LiAuH2 (R-3m), +1.5% axial strain in the [0001] direction by r²SCAN → calculated band-gap energy 0.7 eV
Cs2HfBrI5 (I4mm) by DD-r²SCANH+SOC → calculated band-gap energy 4.0 eV
AgScMnCl6 (P312), fixed KScMnCl6 cell by revPBE0 → calculated band-gap energy 4.7 eV
BaTa2As2O11 (R-3m), +2.4% biaxial strain in (11-20), no Poisson relaxation by GW (G0W0@HSE06) → calculated band-gap energy 5.1 eV
Pt3TeS2Se3 (Cm), under uniaxial strain of -3% in the [010] direction, other dimensions fixed by HSE06+D3(BJ) → calculated band-gap energy 0.0 eV
ordered Cd0.5Mg0.5S (Pmn2_1), -2.4% axial strain in the [001] direction by r²SCANh → calculated band-gap energy 3.1 eV
VTa2Nb2 (P-1) by GGA-PBEsol → calculated band-gap energy 0.0 eV
K5InO2S (P4/mmm) by GGA-PBEsol → calculated band-gap energy 0.0 eV
BaS (P6_3/mmc) by HLE16 → calculated band-gap energy 3.3 eV; vs measured: BaS (Fm-3m): band gap = 4.0 eV
ordered CdGe0.5Si0.5P2 (I-4) by SOGGA → calculated band-gap energy 1.3 eV
ordered Mg0.2Cd0.2Zn0.6Te (Imm2) by HSE → calculated band-gap energy 2.2 eV
YScIn2N4 (Pmm2), -1% uniaxial strain along [001] by HSE → calculated band-gap energy 2.5 eV
Cd2MgS2Se (Imm2) by HSE → calculated band-gap energy 2.6 eV
La3Y3Zn3AlGa2 (Imm2) by vdW-DF → calculated band-gap energy 0.0 eV
Lu2NiZn (Fm-3m) by HISS → calculated band-gap energy 0.0 eV
ordered Cd0.5Zn0.5O (P-4m2) by r²SCAN+rVV10 → calculated band-gap energy 0.3 eV
CdAu2F8 (C2/m) by optB88-vdW → calculated band-gap energy 1.3 eV
NaIn3P2Te2 (P-4m2) by HSE → calculated band-gap energy 1.2 eV
LiZnSO4F (C2/c) by GGA-PBEsol → calculated band-gap energy 4.6 eV
Ti5MoSi2 (P-4m2) by HSE → calculated band-gap energy 0.0 eV
SrScZn2Ga2 (P-3m1) by HISS → calculated band-gap energy 0.0 eV
CaRuNiO6 (P312) by HSE (remark: doubtful: the run may have ended in a false, metastable or unconverged electronic or spin state) → calculated band-gap energy 0.0 eV
V3In (Pm-3n), under an applied pressure of 6 GPa by r²SCAN+SOC → calculated band-gap energy 0.0 eV; vs measured: V3In (A15, Pm-3n) at ambient pressure: band gap = 0 eV (a metal, no gap)
ordered BaSn0.5Ge0.5 (Amm2), +2.25% biaxial strain in (001), no Poisson relaxation by optB88-vdW → calculated band-gap energy 0.0 eV